Calculated properties

Hf<sub>0.5</sub>Zr<sub>0.5</sub>O<sub>2</sub>:Ba (3.12 cat%) in the monoclinic P21/c phase with compensating V_O on 1.56% of sites, -2% biaxial strain relative to the polar phase's (001) plane, lowest-energy orientation for this phase, one Zr<sub>16</sub>Hf<sub>15</sub>BaO<sub>63</sub> SQS cell / HSE06 on r2SCAN+rVV10 geometries (remark: not checked against measurements) / highest filled level relative to the polar Pca21 film's (aligned at the anions): -0.02 eV / lowest empty level relative to the polar Pca21 film's (aligned at the anions): -0.14 eV
Gd-substituted polar orthorhombic Hf<sub>0.5</sub>Zr<sub>0.5</sub>O<sub>2</sub> with Gd on 12.5% of cation sites and 3.12% of the O sites vacant to compensate it, 0% biaxial strain relative to the polar phase's (001) plane, lowest-energy orientation for this phase, one Hf<sub>14</sub>Zr<sub>14</sub>Gd<sub>4</sub>O<sub>62</sub> SQS cell / HSE06 on r2SCAN+rVV10 geometries (remark: not checked against measurements; 4f levels left out) / highest filled level relative to the polar Pca21 film's (aligned at the anions): 0.00 eV / lowest empty level relative to the polar Pca21 film's (aligned at the anions): 0.00 eV
HfO<sub>2</sub>:Y (6.25 cat%) in the monoclinic P21/c phase with compensating V_O on 1.56% of sites, +2% biaxial strain relative to the polar phase's (111) plane, lowest-energy orientation for this phase, one Hf<sub>30</sub>Y<sub>2</sub>O<sub>63</sub> SQS cell / HSE06 on r2SCAN+rVV10 geometries (remark: not checked against measurements) / highest filled level relative to the polar Pca21 film's (aligned at the anions): -0.18 eV / lowest empty level relative to the polar Pca21 film's (aligned at the anions): -0.09 eV
HfO<sub>2</sub>:La (6.25 cat%) in the monoclinic P21/c phase with compensating V_O on 1.56% of sites, -3% biaxial strain relative to the polar phase's (111) plane, lowest-energy orientation for this phase, one Hf<sub>30</sub>La<sub>2</sub>O<sub>63</sub> SQS cell / HSE06 on r2SCAN+rVV10 geometries (remark: not checked against measurements) / highest filled level relative to the polar Pca21 film's (aligned at the anions): -0.02 eV / lowest empty level relative to the polar Pca21 film's (aligned at the anions): -0.30 eV
P21/c monoclinic phase of Hf<sub>0.5</sub>Zr<sub>0.5</sub>O<sub>2</sub> with Ce dopants occupying 12.5% of cation sites, +2% biaxial strain relative to the polar phase's (001) plane, lowest-energy orientation for this phase, one Hf<sub>14</sub>Zr<sub>14</sub>Ce<sub>4</sub>O<sub>64</sub> SQS cell / HSE06 on r2SCAN+rVV10 geometries (remark: not checked against measurements) / highest filled level relative to the polar Pca21 film's (aligned at the anions): 0.01 eV / lowest empty level relative to the polar Pca21 film's (aligned at the anions): 0.21 eV
Sr-substituted polar orthorhombic HfO<sub>2</sub> with Sr on 6.25% of cation sites and 3.12% of the O sites vacant to compensate it, 0% biaxial strain relative to the polar phase's (111) plane, lowest-energy orientation for this phase, one Hf<sub>30</sub>Sr<sub>2</sub>O<sub>62</sub> SQS cell / HSE06 on r2SCAN+rVV10 geometries (remark: not checked against measurements) / highest filled level relative to the polar Pca21 film's (aligned at the anions): 0.00 eV / lowest empty level relative to the polar Pca21 film's (aligned at the anions): 0.00 eV
monoclinic (P21/c) HfO2 with Sc on 6.25% of the cation sites and compensating vacancies on 1.56% of the O sites, clamped to the polar phase's (001) plane at +2% biaxial strain, in its own lowest orientation, one quasi-random Hf30Sc2O63 cell / HSE06 on r2SCAN+rVV10 geometries (remark: not checked against measurements) / highest filled level relative to the polar Pca21 film's (aligned at the anions): 0.11 eV / lowest empty level relative to the polar Pca21 film's (aligned at the anions): 0.23 eV
Be-substituted polar orthorhombic ZrO<sub>2</sub> with Be on 3.12% of cation sites and 1.56% of the O sites vacant to compensate it, -2% biaxial strain relative to the polar phase's (001) plane, lowest-energy orientation for this phase, one Zr<sub>31</sub>BeO<sub>63</sub> SQS cell / HSE06 on r2SCAN+rVV10 geometries (remark: not checked against measurements) / highest filled level relative to the polar Pca21 film's (aligned at the anions): 0.07 eV / lowest empty level relative to the polar Pca21 film's (aligned at the anions): -0.08 eV
antipolar o-Hf<sub>0.5</sub>Zr<sub>0.5</sub>O<sub>2</sub> (Pbca) with 12.5% Y cation substitution compensated by 3.12% vacancies on the O sublattice, 0% biaxial strain relative to the polar phase's (001) plane, lowest-energy orientation for this phase, one Hf<sub>14</sub>Zr<sub>14</sub>Y<sub>4</sub>O<sub>62</sub> SQS cell / HSE06 on r2SCAN+rVV10 geometries (remark: not checked against measurements) / highest filled level relative to the polar Pca21 film's (aligned at the anions): -0.07 eV / lowest empty level relative to the polar Pca21 film's (aligned at the anions): -0.07 eV
In-substituted polar orthorhombic ZrO<sub>2</sub> with In on 6.25% of cation sites and 1.56% of the O sites vacant to compensate it, +2% biaxial strain relative to the polar phase's (111) plane, lowest-energy orientation for this phase, one Zr<sub>30</sub>In<sub>2</sub>O<sub>63</sub> SQS cell / HSE06 on r2SCAN+rVV10 geometries (remark: not checked against measurements) / highest filled level relative to the polar Pca21 film's (aligned at the anions): 0.00 eV / lowest empty level relative to the polar Pca21 film's (aligned at the anions): 0.00 eV
P21/c monoclinic phase of HfO<sub>2</sub> with Ti dopants occupying 12.5% of cation sites, 0% biaxial strain relative to the polar phase's (111) plane, lowest-energy orientation for this phase, one Hf<sub>28</sub>Ti<sub>4</sub>O<sub>64</sub> SQS cell / HSE06 on r2SCAN+rVV10 geometries (remark: not checked against measurements; the monoclinic phase is strongly distorted) / highest filled level relative to the polar Pca21 film's (aligned at the anions): -0.12 eV / lowest empty level relative to the polar Pca21 film's (aligned at the anions): 0.08 eV
ZrO<sub>2</sub>, o-phase, Pbca, antipolar, coherent with the (101) plane of the polar phase at +1% biaxial strain, in its own most stable orientation / HSE06 on r2SCAN+rVV10 geometries (remark: not checked against measurements) / highest filled level relative to the polar Pca21 film's (aligned at the anions): -0.12 eV / lowest empty level relative to the polar Pca21 film's (aligned at the anions): -0.22 eV
monoclinic HfO<sub>2</sub>, space group P21/c, with Y on 6.25% and Nb on 6.25% of cation sites, 0% biaxial strain relative to the polar phase's (001) plane, lowest-energy orientation for this phase, one Hf<sub>28</sub>Y<sub>2</sub>Nb<sub>2</sub>O<sub>64</sub> SQS cell / HSE06 on r2SCAN+rVV10 geometries (remark: not checked against measurements) / highest filled level relative to the polar Pca21 film's (aligned at the anions): -0.05 eV / lowest empty level relative to the polar Pca21 film's (aligned at the anions): -0.06 eV
sub-stoichiometric tetragonal Hf<sub>0.5</sub>Zr<sub>0.5</sub>O<sub>2</sub> (P42/nmc) with 1.56% uncompensated vacancies on O sites, +2% biaxial strain relative to the polar phase's (111) plane, lowest-energy orientation for this phase, one Hf<sub>16</sub>Zr<sub>16</sub>O<sub>63</sub> SQS cell / HSE06 on r2SCAN+rVV10 geometries (remark: not checked against measurements; the tetragonal cell is distorted, and is tetragonal only on average) / highest filled level relative to the polar Pca21 film's (aligned at the anions): 0.38 eV / lowest empty level relative to the polar Pca21 film's (aligned at the anions): 0.13 eV
La-substituted polar orthorhombic Hf<sub>0.5</sub>Zr<sub>0.5</sub>O<sub>2</sub> with La on 12.5% of cation sites and 3.12% of the O sites vacant to compensate it, 0% biaxial strain relative to the polar phase's (001) plane, lowest-energy orientation for this phase, one Hf<sub>14</sub>Zr<sub>14</sub>La<sub>4</sub>O<sub>62</sub> SQS cell / HSE06 on r2SCAN+rVV10 geometries (remark: not checked against measurements) / highest filled level relative to the polar Pca21 film's (aligned at the anions): 0.00 eV / lowest empty level relative to the polar Pca21 film's (aligned at the anions): 0.00 eV
Ti-doped polar orthorhombic HfO<sub>2</sub> (Pca2₁) with Ti on 6.25% of cation sites, +2% biaxial strain relative to the polar phase's (001) plane, lowest-energy orientation for this phase, one Hf<sub>30</sub>Ti<sub>2</sub>O<sub>64</sub> SQS cell / HSE06 on r2SCAN+rVV10 geometries (remark: not checked against measurements) / highest filled level relative to the polar Pca21 film's (aligned at the anions): -0.01 eV / lowest empty level relative to the polar Pca21 film's (aligned at the anions): 0.00 eV
antipolar o-HfO<sub>2</sub> (Pbca) with 6.25% Lu cation substitution compensated by 1.56% vacancies on the O sublattice, +2% biaxial strain relative to the polar phase's (111) plane, lowest-energy orientation for this phase, one Hf<sub>30</sub>Lu<sub>2</sub>O<sub>63</sub> SQS cell / HSE06 on r2SCAN+rVV10 geometries (remark: not checked against measurements) / highest filled level relative to the polar Pca21 film's (aligned at the anions): -0.08 eV / lowest empty level relative to the polar Pca21 film's (aligned at the anions): 0.16 eV
Hf<sub>0.5</sub>Zr<sub>0.5</sub>O<sub>2</sub>:Lu (6.25 cat%) in the monoclinic P21/c phase with compensating V_O on 1.56% of sites, 0% biaxial strain relative to the polar phase's (001) plane, lowest-energy orientation for this phase, one Hf<sub>15</sub>Zr<sub>15</sub>Lu<sub>2</sub>O<sub>63</sub> SQS cell / HSE06 on r2SCAN+rVV10 geometries (remark: not checked against measurements) / highest filled level relative to the polar Pca21 film's (aligned at the anions): -0.07 eV / lowest empty level relative to the polar Pca21 film's (aligned at the anions): 0.01 eV
monoclinic HfO<sub>2</sub>, space group P21/c, with La on 6.25% and Ta on 6.25% of cation sites, -2% biaxial strain relative to the polar phase's (001) plane, lowest-energy orientation for this phase, one Hf<sub>28</sub>La<sub>2</sub>Ta<sub>2</sub>O<sub>64</sub> SQS cell / HSE06 on r2SCAN+rVV10 geometries (remark: not checked against measurements) / highest filled level relative to the polar Pca21 film's (aligned at the anions): -0.04 eV / lowest empty level relative to the polar Pca21 film's (aligned at the anions): -0.13 eV
monoclinic (P21/c) Hf0.5Zr0.5O2 with Al on 6.25% of the cation sites and Ta on 6.25% of the cation sites, clamped to the polar phase's (001) plane at 0% biaxial strain, in its own lowest orientation, one quasi-random Hf14Zr14Al2Ta2O64 cell / HSE06 on r2SCAN+rVV10 geometries (remark: not checked against measurements) / highest filled level relative to the polar Pca21 film's (aligned at the anions): -0.04 eV / lowest empty level relative to the polar Pca21 film's (aligned at the anions): -0.22 eV